First-principles data

rev-vdW-DF2//r2SCAN+rVV10 gives B$_{2}$H$_{6}$ on 1 ML Cl-capped Si(111) (one Cl atop each top Si) (associative (non-dissociative) adsorption at 0.87 nm⁻²) (remark: not checked against measurements) an adsorption energy (negative if bound) of -0.18 eV. HSE06-D3//r2SCAN+rVV10 gives N$_{2}$H$_{4}$/fluorinated rutile-TiO$_{2}$(110) (F_t 5.2 nm⁻², F_br 5.2 nm⁻²) (associative (non-dissociative) adsorption at 0.87 nm⁻²) (remark: not checked against measurements; depends on the slab's thickness; the surface is metastable, as it has a lower form) an adsorption energy (negative if bound) of -1.12 eV. RPBE-D3//r2SCAN+rVV10 predicts that iPrOH adsorbed on bare β-Si3N4(0001) (coverage 0.67 per nm², intact) (remark: not checked against measurements; the surface is metastable, as it has a lower form; at best metastable, as a reacted form is lower in r2SCAN+rVV10) has an adsorption energy (negative if bound) of -0.64 eV. ωB97M-V//r2SCAN+rVV10 predicts that hexafluoroacetylacetone (enol) adsorbed on a free monolayer of WSe2 (coverage 0.66 per nm², intact) (remark: not checked against measurements) has an adsorption energy (negative if bound) of -0.65 eV. rev-vdW-DF2 gives H$_{2}$ on Rh(111) with 1.9 hfac nm⁻² preadsorbed (1.57 nm² cell, hfac: hexafluoroacetylacetonate) (remark: this method missed its lab check on clean surfaces) an adsorption energy (negative if bound) of -0.44 eV. vdW-DF2 gives OH on clean Ag(111) (associative (non-dissociative) adsorption at 0.87 nm⁻²) (remark: the same calculation in r2SCAN+rVV10 missed its lab check) an adsorption energy (negative if bound) of -2.56 eV. RPBE-D3//r2SCAN+rVV10 gives C$_{2}$H$_{2}$ adsorbed on the clean m-HfO$_{2}$($\bar{1}$11) surface (associative (non-dissociative) adsorption at 0.76 nm⁻²) an adsorption energy (negative if bound) of -0.84 eV. RPBE//rev-vdW-DF2 gives SiH4 adsorbed on Ru(10-15) precovered with 8.9 O per nm² (1.35 nm² cell) (remark: the same calculation in rev-vdW-DF2 missed its lab check on clean surfaces; the layer rearranges into a higher form than its reference, and a lower one may exist; it may split as it lands; the search may have missed a lower arrangement of the layer) an adsorption energy (negative if bound) of -0.45 eV. HSE06-D3//r2SCAN+rVV10 gives CO2 adsorbed on bare hexagonal La2O3(0001) (coverage 0.83 per nm², intact) (remark: a bond of the surface opens) an adsorption energy (negative if bound) of -1.51 eV. optB88-vdW//rev-vdW-DF2 predicts that (CH3)3CNH2 adsorbed on Pt(111) (remark: the same calculation in rev-vdW-DF2 missed its lab check) has an adsorption energy (negative if bound) of -1.61 eV and a formation energy (against CH4(g), NH3(g) and H2(g)) of 0.99 eV. r2SCAN+rVV10 gives C$_{2}$H$_{6}$ on bare TiN(111) (Ti termination) (associative (non-dissociative) adsorption at 1.08 nm⁻²) (remark: this method missed its lab check; the slab's magnetism is unchecked; the slab's magnetism is probably much exaggerated; at best metastable, as a reacted form is lower in r2SCAN+rVV10) an adsorption energy (negative if bound) of -0.27 eV. r2SCAN+rVV10//rev-vdW-DF2 gives SiH3CH3 adsorbed on Si-terminated MnP-type RhSi(011) (axes b < a < c) precovered with 8.8 CH3 per nm² (A = 1.58 nm²) (remark: the same calculation in rev-vdW-DF2 missed its lab check on clean surfaces; the layer rearranges into a lower form than its reference; the search may have missed a lower arrangement of the layer) an adsorption energy (negative if bound) of -0.25 eV. rev-vdW-DF2 gives CH$_{3}$OH/HfN(100) with mixed Hf/N termination (remark: this method missed its lab check) an adsorption energy (negative if bound) of -0.90 eV and a formation energy (against CH4(g), H2O(g) and H2(g)) of 0.28 eV. r2SCAN+rVV10//rev-vdW-DF2 predicts that I* on Al-terminated Ni$_{2}$Al$_{3}$(10$\bar{1}$1) (* = surface-bound atom) (remark: the same calculation in rev-vdW-DF2 missed its lab check) has an adsorption energy (negative if bound) of -3.45 eV and a formation energy (against HI(g) and H2(g)) of -2.36 eV. r2SCAN+rVV10//rev-vdW-DF2 gives Ni(dmap)2 adsorbed on Al/Ni-terminated NiAl(110) precovered with 1.2 dmap per nm² (1.64 nm² cell, dmap: 1-dimethylamino-2-propoxide) (remark: the same calculation in rev-vdW-DF2 missed its lab check on clean surfaces; the layer has a lower arrangement that the search missed; the search may have missed a lower arrangement of the layer) an adsorption energy (negative if bound) of -1.95 eV and a change in adsorption energy from the clean surface (positive if weaker) of 0.54 eV. r2SCAN+rVV10 predicts that O3 adsorbed on bare monoclinic WO3(001) (coverage 0.92 per nm², intact) has an adsorption energy (negative if bound) of -0.69 eV. ωB97M-V//r2SCAN+rVV10 predicts that CO adsorbed on bare Ge(111), with adatoms and rest atoms (2×2) (coverage 0.60 per nm², intact) (remark: the same calculation in r2SCAN+rVV10 missed its lab check; at best metastable, as a reacted form is lower in r2SCAN+rVV10) has an adsorption energy (negative if bound) of -0.20 eV. RPBE predicts that O$_{2}$ adsorbed on the clean ZrN(100) surface (associative (non-dissociative) adsorption at 0.73 nm⁻²) (remark: the same calculation in r2SCAN+rVV10 missed its lab check) has an adsorption energy (negative if bound) of -3.24 eV. ωB97M-V//r2SCAN+rVV10 gives NH$_{2}$ on clean, adsorbate-free zinc-blende ZnS(110) (associative (non-dissociative) adsorption at 0.82 nm⁻²) (remark: the same calculation in r2SCAN+rVV10 missed its lab check) an adsorption energy (negative if bound) of -1.07 eV. RPBE-D3//r2SCAN+rVV10 gives Si2Cl6 adsorbed on GaN(0001), with NH2 on three in four of the top Ga atoms and NH3 on the rest (coverage 0.95 per nm², intact) (remark: not checked against measurements; the slab has an unscreened polarization field; at best metastable, as a reacted form is lower in r2SCAN+rVV10) an adsorption energy (negative if bound) of -0.46 eV. rev-vdW-DF2 gives SiMe3(NMe2) adsorbed on bare Ni(100) (coverage 1.04 per nm², intact) (remark: the same calculation in r2SCAN+rVV10 missed its lab check) an adsorption energy (negative if bound) of -1.13 eV. rev-vdW-DF2 gives Mo(N(CH3)2)4 adsorbed on Mo(110) precovered with 5.7 CH3 per nm² (A = 1.75 nm²) (remark: this method missed its lab check on clean surfaces) an adsorption energy (negative if bound) of -0.63 eV. optB88-vdW//rev-vdW-DF2 gives SiH$_{2}$Cl$_{2}$ adsorbed on Si-terminated IrSi(011) (axes b < a < c) carrying 8.9 preadsorbed Cl per nm² (A = 1.57 nm²) (remark: the same calculation in rev-vdW-DF2 missed its lab check on clean surfaces) an adsorption energy (negative if bound) of -0.43 eV. optB88-vdW//rev-vdW-DF2 gives SiCl$_{4}$/CoSi$_{2}$(111) (Si termination, PF$_{3}$ precoverage 1.8 nm⁻²) (A = 1.12 nm²) (remark: the same calculation in rev-vdW-DF2 missed its lab check on clean surfaces) an adsorption energy (negative if bound) of -0.64 eV and a change in adsorption energy from the clean surface (positive if weaker) of -0.13 eV.